Task: estimate the DFT (r2SCAN) result for Sc6HfZr [P-1, triclinic] (2/2 SL).
Answer: average distance from Hf to its 12 nearest neighbors 3.220 Å